Calculated properties

Within r²SCAN, an O atom (bonded to 2 In and 2 Zn; 3.76 Å from the defect) at an O vacancy (charge +2; the missing O was bonded to 2 In and 1 Zn; nearest metals In at 2.0 Å, In at 2.1 Å, Zn at 2.3 Å, Ga at 3.1 Å and Zn at 3.2 Å) in a-InGaZnO4 (low density, 5.24 g/cc) (remark: such values missed their lab check; a learned potential made the glass; includes a lasting rearrangement of the glass) is found to have a nuclear quadrupole coupling constant C_Q of ¹⁷O of -2.29 MHz and a quadrupolar asymmetry of 0.18.